Computed values

formula & space group & case & method & average distance between Pt and its 12 nearest neighbours [Å] \\
\hline
WPtRhCo & #40 & 1/1 superlattice & r²SCAN & 2.706 \\